{"compound": "Mg2PtSi2", "space_group": "P4/mbm", "method": "r2SCAN", "imaginary dielectric function ε2 (interband only) at 0.5 eV": 45, "imaginary dielectric function ε2 (interband only) at 0.75 eV": 15, "imaginary dielectric function ε2 (interband only) at 1 eV": 7.5, "imaginary dielectric function ε2 (interband only) at 1.25 eV": 5.9, "imaginary dielectric function ε2 (interband only) at 1.5 eV": 8.6, "imaginary dielectric function ε2 (interband only) at 2 eV": 16}
{"compound": "intermetallic Y2ScRu", "space_group": "Imm2", "method": "r2SCAN", "imaginary dielectric function ε2 (interband only) at 0.5 eV": 48, "imaginary dielectric function ε2 (interband only) at 0.75 eV": 41, "imaginary dielectric function ε2 (interband only) at 1 eV": 29, "imaginary dielectric function ε2 (interband only) at 1.25 eV": 24, "imaginary dielectric function ε2 (interband only) at 1.5 eV": 20, "imaginary dielectric function ε2 (interband only) at 2 eV": 16}
{"compound": "intermetallic Ba2PdAl", "space_group": "R3m", "method": "r²SCAN+rVV10", "imaginary dielectric function ε2 (interband only) at 0.5 eV": 37, "imaginary dielectric function ε2 (interband only) at 0.75 eV": 28, "imaginary dielectric function ε2 (interband only) at 1 eV": 31, "imaginary dielectric function ε2 (interband only) at 1.25 eV": 31, "imaginary dielectric function ε2 (interband only) at 1.5 eV": 18, "imaginary dielectric function ε2 (interband only) at 2 eV": 7.9}
{"compound": "Sr2Sb2Te", "space_group": "I4/mmm", "method": "r²SCAN+rVV10", "imaginary dielectric function ε2 (interband only) at 0.5 eV": 0.24, "imaginary dielectric function ε2 (interband only) at 0.75 eV": 8.0, "imaginary dielectric function ε2 (interband only) at 1 eV": 11, "imaginary dielectric function ε2 (interband only) at 1.25 eV": 3.6, "imaginary dielectric function ε2 (interband only) at 1.5 eV": 2.0, "imaginary dielectric function ε2 (interband only) at 2 eV": 1.3}
{"compound": "yttrium tin sulfide Y5Sn3S", "space_group": "P63/mcm", "method": "r2SCAN", "imaginary dielectric function ε2 (interband only) at 0.5 eV": 29, "imaginary dielectric function ε2 (interband only) at 0.75 eV": 25, "imaginary dielectric function ε2 (interband only) at 1 eV": 25, "imaginary dielectric function ε2 (interband only) at 1.25 eV": 19, "imaginary dielectric function ε2 (interband only) at 1.5 eV": 13, "imaginary dielectric function ε2 (interband only) at 2 eV": 17}
{"compound": "intermetallic LaNiCuGa", "space_group": "R3m", "method": "r2SCAN", "imaginary dielectric function ε2 (interband only) at 3 eV": 9.7, "imaginary dielectric function ε2 (interband only) at 5 eV": 5.9}
{"compound": "intermetallic Mg3Rh2PdIn3", "space_group": "P-62m", "method": "r2SCAN", "imaginary dielectric function ε2 (interband only) at 3 eV": 14, "imaginary dielectric function ε2 (interband only) at 5 eV": 6.7}
{"compound": "palladium gold selenide Pd4AuSe8", "space_group": "F-43m", "method": "r2SCAN", "imaginary dielectric function ε2 (interband only) at 0.5 eV": 5.5, "imaginary dielectric function ε2 (interband only) at 0.75 eV": 12, "imaginary dielectric function ε2 (interband only) at 1 eV": 27, "imaginary dielectric function ε2 (interband only) at 1.25 eV": 19, "imaginary dielectric function ε2 (interband only) at 1.5 eV": 21, "imaginary dielectric function ε2 (interband only) at 2 eV": 21}